When CH2CNCH2 adsorbed on Si-terminated IrSi(011) (axes b < a < c) is calculated with rev-vdW-DF2, the shortest C-Si distance (adsorbate C, surface Si) is 1.93 Å, the shortest C-Ir distance (adsorbate C, surface Ir) is 2.12 Å, the intra-adsorbate C–H bond length is 1.10 Å, the d(C–C) in the adsorbate is 1.52 Å and the d_max(C-N) within the adsorbate is 1.43 Å.

We ran RPBE on rescaled r2SCAN geometries on the H-N interstitial pair in cubic Cu [No. 225] (pair at 4.38 Å in a cell of 108 lattice sites, no bridging host atoms, 6 Cu in the first shell of H, 6 in that of N) (remark: not checked against measurements) and found that its pair binding energy (positive when binding is favorable) is 0.006 eV.

We ran r2SCAN on an O atom (neighbours Ga at 1.91 Å (which has 5 O), Zn at 1.91 Å (4 O), Ga at 1.92 Å (4 O); 3.11 Å from the defect) at an O vacancy (charge +1; the missing O was bonded to 1 In, 1 Ga and 2 Zn; nearest metals Zn at 1.6 Å, Ga at 1.9 Å, Zn at 2.3 Å, In at 3.0 Å and Ga at 3.2 Å) in amorphous InGaZnO4 (remark: a learned potential made the glass; the structure isn't a minimum in HSE06; this form is never the stable one in HSE06) and found that its atomic s spin population ρs in the PAW sphere is 0.007 electrons and its np↑ − np↓ within the atomic PAW sphere is 0.090 electrons.

We ran r2SCAN+rVV10 on centrosymmetric orthorhombic (Pbcn) Hf0.25Zr0.75O2 with Ce dopants on 3.12% of the metal sites (cell and ions relaxed to zero stress, single Zr24Hf7CeO64 SQS cell) and found that its volume/cation is 36.73 Å³.